Calculated properties

Q: What does DFT-PBE give for Ni4B3 [C2/c]?
A: The min. B–1NN distance is 1.872 Å and the maximum distance from B to its first-shell neighbors is 2.137 Å.

Task: estimate the PBE+D3(BJ) result for AlB5N3P3 [Cm].
Answer: min. B–1NN distance 1.393 Å and maximum distance from B to its first-shell neighbors 1.880 Å